Simulation summary

At the PBE0-D3(BJ) level, the gas-phase reaction W(vinyl)Cl5 → WCl5 + vinyl shows a W-C internuclear distance to the outgoing ligand in the undissociated reactant of 2.094 Å, a sum of Wiberg-Mayer bond orders to the leaving ligand of 0.87, a relaxed bond force constant k_relaxed for the bond that dissociates of 177 N/m, a total Bader charge of the departing ligand in the reactant complex of -0.25 e and a vertical electronic dissociation energy (unrelaxed fragments) of 254 kJ/mol.
According to PBE0-D3(BJ), the gas-phase reaction W(CF3)F5 → WF5 + CF3 has a W-C internuclear distance to the outgoing ligand in the undissociated reactant of 2.218 Å, a sum of Wiberg-Mayer bond orders to the leaving ligand of 0.70, a relaxed bond force constant k_relaxed for the bond that dissociates of 215 N/m, a total Bader charge of the departing ligand in the reactant complex of -0.32 e and a vertical electronic dissociation energy (unrelaxed fragments) of 226 kJ/mol.
According to PBE0-D3(BJ), the gas-phase reaction W(CO)5(PMe3) → W(CO)4(PMe3) + CO has a W-C internuclear distance to the outgoing ligand in the undissociated reactant of 2.035 Å, a sum of Wiberg-Mayer bond orders to the leaving ligand of 0.86, a relaxed bond force constant k_relaxed for the bond that dissociates of 254 N/m, a total Bader charge of the departing ligand in the reactant complex of -0.32 e and a vertical electronic dissociation energy (unrelaxed fragments) of 232 kJ/mol.
According to PBE0-D3(BJ), the gas-phase reaction W(C6H6)(CO)3 → W(CO)3 + C6H6 has a W-C internuclear distance to the outgoing ligand in the undissociated reactant of 2.327 Å, a sum of Wiberg-Mayer bond orders to the leaving ligand of 1.62, a total Bader charge of the departing ligand in the reactant complex of -0.27 e and a vertical electronic dissociation energy (unrelaxed fragments) of 357 kJ/mol.